Computed values

compound & space group & case & functional & result \\
\hline
LaFe$_{2}$C$_{2}$ & I4/mmm & +4.5% biaxial strain in the (001) plane, other dimensions held & MS1 & N(E) within ~0.2 eV of E$_{F}$ 0.518 states/eV per atom; energy difference ΔE with respect to the unstrained lattice 51.65 meV atom⁻¹; average in-plane normal stress (+ tensile, − compressive) 14.77 GPa \\
Bi$_{2}$Sb$_{2}$S$_{2}$Te$_{3}$Se & Cm & - & r2SCAN+D3(BJ) & mean nearest-neighbour (NN) distance of tellurium for a coordination number of 3 3.119 Å; mean nearest-neighbour (NN) distance of selenium for a coordination number of 3 2.853 Å \\